DFT results

When a Cu_i center in 3C-CSi (in the lowest form on its migration path) is calculated with r2SCAN (remark: not checked against measurements), the principal value of the isotropic elastic dipole tensor, P, for q = +1 and EF = E_VBM (positive = expansive) is 14.4 eV. We ran PBEsol on a Zn_Al center in Al (remark: this method missed its lab check) and found that its diagonal component of the isotropic elastic dipole tensor, P11 = P22 = P33 (positive for lattice expansion) is -0.9 eV.